RbMgAsI6 (space group P312), Mg on As's site
functional: HSE
remark: further charges may be stable
acceptor ionization energy (0/-): 0.62 eV
(0/-) acceptor level below the conduction band: 2.60 eV

ordered Hg0.25Zn0.75Te (space group Pmn21, #31), point defect Al_Zn, site 2a: 0 0.83 0.5
functional: r2SCAN+rVV10 with HSE06 band edges
(+/-) transition level above the valence band: 1.44 eV
(+/-) transition level below the conduction band: 0.20 eV

wurtzite zinc oxide (space group P63mc, #186), N_O–Na_Zn
functional: PBE0
remark: at or just beyond a band edge in HSE06
(-/2-) double acceptor level above the valence band: 3.22 eV
(-/2-) double acceptor level below the conduction band: -0.01 eV

K2ZrGe2O7 (space group C2/c, #15), point defect V_O, 4e (0, 0.14, 0.25)
functional: r2SCAN with HSE06 band edges
remark: further charges may be stable
(2+/0) transition level above the valence band: 2.73 eV
(2+/0) transition level below the conduction band: 3.21 eV

TlBiTe2 (thallium bismuth telluride) (space group R-3m, #166), point defect V_Bi
functional: HSE
(+/3-) transition level above the valence band: 0.22 eV
(+/3-) transition level below the conduction band: 0.45 eV

α-quartz silica, C_O–Ga_Si
functional: HSE
remark: C_O–Ga_Si(+1) has rearranged away from the named sites; C_O–Ga_Si can rearrange into a lower defect
(+/0) donor level above the valence band: 3.98 eV
donor ionization energy (+/0): 3.81 eV

RbYS2 (space group R-3m, #166), point defect P_S
functional: r2SCAN+rVV10 with HSE06 band edges
(3+/2+) triple donor level above the valence band: 0.42 eV
(3+/2+) triple donor level below the conduction band: 2.85 eV
(2+/+) double donor level above the valence band: 0.63 eV
(2+/+) double donor level below the conduction band: 2.63 eV
(+/0) donor level above the valence band: 0.79 eV
donor ionization energy (+/0): 2.48 eV

Sr6Al7O16F (space group I-42d, #122), point defect Li_Sr, 8d: 0.64, 0.25, 0.12
functional: HSE
remark: further charges may be stable
(+/0) donor level above the valence band: 0.83 eV
donor ionization energy (+/0): 4.43 eV
acceptor ionization energy (0/-): 1.30 eV
(0/-) acceptor level below the conduction band: 3.97 eV

Ba3Si2B6O16 (space group P-1), Al on Si's site
functional: HSE
remark: further charges may be stable
acceptor ionization energy (0/-): 0.74 eV
(0/-) acceptor level below the conduction band: 6.64 eV

Cu2HfSe3 (space group C2/m, #12), point defect Gd_Cu, 4i Wyckoff site with reduced coordinates (0.29, 0, 0.56)
functional: HSE
remark: 4f levels left out
(2+/+) double donor level above the valence band: 1.04 eV
(2+/+) double donor level below the conduction band: 0.23 eV
(+/0) donor level above the valence band: 1.21 eV
donor ionization energy (+/0): 0.06 eV

Y2(CN2)3 (yttrium carbodiimide) (space group C2/m, #12), point defect P_N, 4i Wyckoff site with reduced coordinates (0.01, 0, 0.24)
functional: HSE
remark: further charges may be stable
(4+/2+) transition level above the valence band: 0.38 eV
(4+/2+) transition level below the conduction band: 3.19 eV
(2+/0) transition level above the valence band: 1.25 eV
(2+/0) transition level below the conduction band: 2.32 eV

2H-molybdenum disulfide (space group P63/mmc, #194), point defect H_i
functional: r2SCAN+rVV10 with HSE06 band edges
(+/0) donor level above the valence band: 0.98 eV
donor ionization energy (+/0): 0.49 eV
acceptor ionization energy (0/-): 1.15 eV
(0/-) acceptor level below the conduction band: 0.32 eV

monoclinic zirconia (space group P21/c, #14), Cl_O–Ta_Zr
functional: HSE
(0/2-) transition level above the valence band: 5.02 eV
(0/2-) transition level below the conduction band: 0.19 eV

Ge8Te7Se (space group R3m), Pm on Ge's site, site 9b at 0.17 0.83 0.33
functional: HSE
remark: 4f levels left out
(+/0) donor level above the valence band: 0.62 eV
donor ionization energy (+/0): 0.00 eV

wurtzite aluminum nitride, C_N–V_Al
functional: HSE
remark: C_N–v_Al(+2) can rearrange into a lower defect; C_N–v_Al(+2) may not be converged; C_N–v_Al can rearrange into a lower defect
(2+/2-) transition level above the valence band: 2.64 eV
(2+/2-) transition level below the conduction band: 2.96 eV

Zn4(P2S6)3 (space group C2/m), As on S's site, site 4i at 0.4 0 0.12
functional: HSE
(+/0) donor level above the valence band: 0.57 eV
donor ionization energy (+/0): 2.20 eV
acceptor ionization energy (0/-): 1.83 eV
(0/-) acceptor level below the conduction band: 0.94 eV